DFT results

## substitutional Bi on the Ir site in amorphous Ir₄₅Ta₅₅, mean across local environments, one per site
RPBE on r²SCAN geometries results
remark: not checked against measurements; a learned potential made the glass; only 1 site gave a value; sites were chosen for an easy hop of the host's atom
binding energy to a neighbouring Ir vacancy (positive if they attract): 0.31 eV
barrier to hop into a neighbouring Ir vacancy: 0.28 eV

## substitutional Pt on the Ir site in amorphous Ir₄₅Ta₅₅, mean across local environments, one per site
PBEsol on r²SCAN geometries results
remark: not checked against measurements; a learned potential made the glass; only 2 sites gave a value; sites were chosen for an easy hop of the host's atom
binding energy to a neighbouring Ir vacancy (positive if they attract): 0.05 eV
barrier to hop into a neighbouring Ir vacancy: 1.04 eV